compound, symmetry, case, method, computed band gap [eV], lab value
sodium thallium oxide NaTlO₂, I4₁/amd, "(101) slab, 12.8 Å film", DFT-LDA, 1.0, -
orthorhombic NiGe, Pnma, "(010) surface, 3.4 Å film", r2SCAN meta-GGA, 0.0, -
Mg2Ga, R32, "(10-10) surface, 9.2 Å film", r2SCAN meta-GGA, 0.0, -
W₂ReMo₂S₆Se₄, Cm, -, r²SCAN+D3(BJ), 0.0, -
MoIr₈ intermetallic, I4/mmm, "(100) slab, 8.1 Å film", r2SCAN meta-GGA, 0.0, -
Ca₂Ir₂Ni intermetallic, Immm, "(100) slab, 6.5 Å film", v2-sregTM, 0.0, -
Ga₅N₃As₂, C2, -, r²SCAN+D3(BJ), 1.0, -
HfB, Cmcm, "(001) surface, 8.0 Å film", HSE06 hybrid DFT, 0.0, "bulk HfB (cubic, Fm-3m): band gap = 0 eV (a metal, no gap)"
HfB12, Fm-3m, -, HSE06 hybrid DFT, 0.0, -
Fr₂PoCl₄Br₂, I4/mmm, -, r2SCAN meta-GGA, 3.2, -
Hf2SnSe6, P-31m, "sheet, 2 layers", r²SCAN+D3(BJ), 0.4, -
indium tin sulfide In₂SnS, I4̄2d, "(110) slab, 8.8 Å film", HSE06 hybrid DFT, 1.2, -
Li₂BrI(110) surface, I4̄2d, 8.6 Å film, HSEsol, 5.5, -
Ge₂Sn₂Se₃Te, Amm2, -, HSE06 hybrid DFT, 0.5, -
magnesium mercury telluride MgHg₂Te₃, Cmc2₁, "(100) slab, 6.9 Å film", HISS, 2.7, -
cadmium mercury zinc telluride CdHg₂Zn₂Te₅, I4̄m2, "(100) slab, 4.5 Å film", HSE06 hybrid DFT, 2.2, -
manganese germanide Mn₂Ge, -, "thin (101̄0)-oriented layer, about 14 Å thick, with Fe for the outermost Mn", BLYP, 0.0, -
Ni2AuSn4, R-3m, "(11-20) surface, 4.2 Å film", HSEsol, 0.0, -
HfNbTi2C4, P-1, -, GGA-PBEsol, 0.0, -
Mg₂Ge₂SbAs₃, C2, -, HSE06 hybrid DFT, 1.2, -
Fe8Co2Si, C2/m, -, HSEsol, 0.0, -
titanium bismuth phosphide Ti₆Bi₂P, -, "thin (101̄0)-oriented layer, about 12 Å thick (on the ordered crystal's own axes), with Ta for the outermost Ti", r2SCAN meta-GGA, 0.0, -
lanthanum iron silicide LaFe₂Si, -, "thin (112̄0)-oriented layer, about 8 Å thick (on the ordered crystal's own axes), with Os for the outermost Fe", HSE12s, 0.0, -
Ti3S, Cmcm, "(010) surface, 9.2 Å film", PBEsol+DMFT, 0.0, "bulk Ti3S (phase not stated): band gap = 0 eV (metallic, no gap)"